Computed values

Q: What does ωB97M-V//ωB97X-D3(BJ) give for gaseous Ru(chd)(CO)⁺ (cation of: carbonyl(1,3-cyclohexadiene)ruthenium)?
A: The GS spin multiplicity is 2.

Q: What does LAK with a full core hole on r2SCAN geometries give for an O atom (neighbours Ga at 1.86 Å (which has 4 O), Ga at 2.06 Å (4 O), In at 2.18 Å (6 O), In at 2.33 Å (6 O); 2.35 Å from the defect) at an O vacancy (charge 0; the missing O was bonded to 1 In and 2 Ga; nearest metals Ga at 1.6 Å, In at 1.7 Å, Ga at 2.4 Å, Zn at 2.6 Å and In at 3.4 Å) in non-crystalline In–Ga–Zn oxide with [In]:[Ga]:[Zn] = 3:1:1 (smeared by 1 eV, energy axis anchored to the peak position measured for ZnO) (remark: such values missed their lab check; a learned potential made the glass)?
A: The O K-edge absorption onset at a cross section of 0.25 Mb is 532.51 eV, the absorption-weighted mean photon energy ⟨E⟩ at the O K edge from 528 to 548 eV is 538.22 eV, the X-ray absorption peak energy Ep (O K edge, 1st of 2 peaks) is 534.4 eV and the O K-edge absorption peak energy (2nd of 2 peaks) is 539.1 eV.

Task: estimate the CCSD(T)//PBE0-D3(BJ) result for the gas-phase reaction SnMe3(OPh) → SnMe3 + OPh (remark: not checked against measurements).
Answer: bond dissociation enthalpy, ΔH_298 294.0 kJ/mol

Q: What does B2GP-PLYP-D3(BJ)//ωB97X-D3(BJ) give for gaseous Zr(SH)3 (name: tris(sulfanyl)zirconium) (remark: not checked against measurements)?
A: The ionisation energy (vertical) is 7.27 eV, the adiabatic ionization energy is 6.91 eV, the electron affinity at the fixed neutral geometry is 1.20 eV, the adiabatic electron affinity including structural rearrangement of the anion is 3.42 eV and the vertical detachment energy of the isomerized anion is 4.70 eV.

Q: What does r2SCAN-D4//ωB97X-D3(BJ) give for the gas-phase ion-pair formation e⁻ + InHEt2 → InEt2⁺ + H⁻ + e⁻ (remark: not checked against measurements)?
A: The reaction threshold energy from thermochemistry at 0 K is 7.90 eV.

Q: What does r2SCAN+rVV10 give for an M-phase (P21/c) ZrO₂ (001) film with 12 layers of metal ions and vacuum on both sides (no adsorbates) (remark: not checked against measurements)?
A: The mean d(M–O_2c) at the surface is 2.04 Å, the mean Bader charge of 2-coordinate oxygen at the surface is -1.28 e, the mean d(M–O_3c) at the surface is 2.06 Å, the mean Bader charge of 3-coordinate oxygen at the surface is -1.29 e, the mean d(M–O_4c) at the surface is 2.25 Å and the mean Bader charge of 4-coordinate oxygen at the surface is -1.38 e.

Task: estimate the PBE0-D3(BJ)/SMD//B3LYP-D4 with no outer waters result for the aqueous conversion of [Zn(CH2N5)2(H2O)4] (octahedral, singlet, ligand bound by 2 ring N) to [Zn(CH2N5)2(H2O)2] (tetrahedral, singlet, ligand bound by 2 ring N) (balanced by liquid water; ligand, in any protonation state: 5-aminotetrazolate) (remark: not checked against measurements).
Answer: standard-state Gibbs free energy change (25 °C) -12.0 kJ/mol

Task: estimate the PBEsol ΔSCF on r2SCAN+rVV10 geometries result for a Sn atom (in a molecule with no bond to the surface; bonded to 4 N) of intact adsorbed Sn(NMe2)4 on (101) face of alpha-cristobalite SiO₂ carrying 4.9 hydroxyls per square nanometre as single silanols (adsorbed at an areal density of 0.61/nm²) (remark: not checked against measurements).
Answer: core-level Sn 3d5/2 binding-energy shift (relative to Sn bonded to 4 N in gaseous Sn(NMe2)4) 1.24 eV